Computed values

Crystal & Space group & Case & Functional & Result \\
\hline
Li5AgCu & Imm2, orthorhombic & - & HISS & calculated band gap 0.00 eV \\
NaBiTi2O6 & P4mm & - & HSE06 & formation energy -2.51 eV per atom \\
HfNbS3Te & P3m1, trigonal & under uniaxial strain of -1.5% in the [1-100] direction & rev-vdW-DF2 & density of states within about 0.2 eV of the Fermi level 0.592 states/eV per atom; energy relative to the unstrained cell 1.233 meV/atom; uniaxial stress, positive in tension -1.258 GPa \\
Cd4SSe2Te & P-4m2 & -0.5% uniaxial strain along [001] & HSE06 & calculated band gap 1.37 eV \\